Crystal	Space group	Theory	Theoretical E_gap [eV]
Ba₂SrUO₆	R-3	hybrid DFT (HSE06)	4.21
ZnFe₃O₆	R3	r2SCAN+U	0.25